First-principles data

| Crystal | Case | Theory | Remark | E_c,int from the path's maximum slope, forward direction [MV/cm] | Intrinsic E_c from the steepest slope of the path (backward) [MV/cm] |
|---|---|---|---|---|---|
| wurtzite AlN co-doped with Mg (8.33% of cation sites) and Zr (8.33% of cation sites) | (0001) film with ε_xx = ε_yy = 0% in the film plane, one Al40Mg4Zr4N48 SQS supercell, all dipoles reversed together via the layered hexagonal structure | DFT-LDA | the same calculation in r2SCAN+rVV10 missed its lab check; real films switch at far lower fields | 27.4 | 26.8 |
| polar orthorhombic (Pca21) ZrO2 with V on 6.25% of the cation sites and N on 3.12% of the anion sites | unstressed, one Zr30V2O62N2 SQS, uniform polarization inversion, polar → tetragonal → reversed polar | r²SCAN+rVV10 | this method missed its lab check; real films switch at far lower fields | 12.0 | 12.3 |
| HfO2:Y (Pca2₁, 6.25% cation-site substitution, 1.56% of O sites vacant for charge balance) | uniform cation-plane-crossing switching path through Pbcm (oxygen crosses), (001) film, ε_biax = -2%, one quasirandom Hf30Y2O63 cell | DFT-LDA | the same calculation in r2SCAN+rVV10 missed its lab check; real films switch at far lower fields | 22.2 | 22.6 |
| polar orthorhombic (Pca21) ZrO2 with La on 3.12% of the cation sites and H on 1.56% of the anion sites | stress-free, one quasi-random Zr31LaO63H cell, uniform polarization reversal with the polar and spacer layers swapping roles | r²SCAN | the same calculation in r2SCAN+rVV10 missed its lab check; real films switch at far lower fields | 10.2 | 8.7 |
| Hf0.25Zr0.75O2:Ga (Pca2₁, 6.25% cation-site substitution, 1.56% of O sites vacant for charge balance) | stress-free, single Zr23Hf7Ga2O63 special quasirandom structure, collective polarization reversal through the Pbcm intermediate with oxygen crossing the cation planes | DFT-LDA | the same calculation in r2SCAN+rVV10 missed its lab check; real films switch at far lower fields | 16.2 | 14.6 |
| Hf0.5Zr0.5O2:Ti (Pca2₁, Ti on 12.5% of cation sites) | (111) epitaxial film, biaxial strain of 0%, alloy modelled by one Hf14Zr14Ti4O64 SQS, spatially uniform switching via a tetragonal structure | r²SCAN+rVV10 | this method missed its lab check; the tetragonal structure is distorted; real films switch at far lower fields | 9.3 | 12.8 |
| polar orthorhombic (Pca21) HfO2 with Gd on 12.5% of the cation sites and compensating vacancies on 3.12% of the O sites | (001) film at +2% biaxial strain, one quasi-random Hf28Gd4O62 cell, uniform polarization reversal with the polar and spacer layers swapping roles | GGA-PBEsol | the same calculation in r2SCAN+rVV10 missed its lab check; real films switch at far lower fields | 32.6 | 5.6 |
| Hf0.5Zr0.5O2:Y (Pca2₁, 12.5% cation-site substitution, 3.12% of O sites vacant for charge balance) | uniform cation-plane-crossing switching path through Pbcm (oxygen crosses), (001) film, ε_biax = +2%, one quasirandom Hf14Zr14Y4O62 cell | DFT-LDA | the same calculation in r2SCAN+rVV10 missed its lab check; real films switch at far lower fields | 18.1 | 26.9 |
| Hf0.5Zr0.5O2:Mg (Pca2₁, 6.25% cation-site substitution, 3.12% of O sites vacant for charge balance) | (111) epitaxial film, biaxial strain of -2%, alloy modelled by one Hf15Zr15Mg2O62 SQS, spatially uniform switching via a tetragonal structure | r²SCAN | the same calculation in r2SCAN+rVV10 missed its lab check; the tetragonal structure is distorted; real films switch at far lower fields | 8.7 | 7.6 |
| HfO2:Sr (Pca2₁, 6.25% cation-site substitution, 3.12% of O sites vacant for charge balance) | (111) film, +2% biaxial strain, Hf30Sr2O62 SQS cell, homogeneous polarization switching with polar and spacer layers interchanged | r²SCAN | the same calculation in r2SCAN+rVV10 missed its lab check; the polar phase is strongly distorted; real films switch at far lower fields | 6.7 | 6.9 |
| polar orthorhombic (Pca21) Hf0.5Zr0.5O2 with Mg on 3.12% of the cation sites and compensating vacancies on 1.56% of the O sites | (001) film at +3% biaxial strain, one quasi-random Zr16Hf15MgO63 cell, uniform polarization reversal with oxygen crossing the cation planes, through Pbcm | GGA-PBEsol | the same calculation in r2SCAN+rVV10 missed its lab check; real films switch at far lower fields | 15.2 | 15.3 |
| wurtzite AlN with In on 4.17% of the cation sites and La on 4.17% of the cation sites | stress-free, one quasi-random Al44In2La2N48 cell, uniform polarization reversal through the layered hexagonal structure | r²SCAN | the same calculation in r2SCAN+rVV10 missed its lab check; real films switch at far lower fields | 33.9 | 33.6 |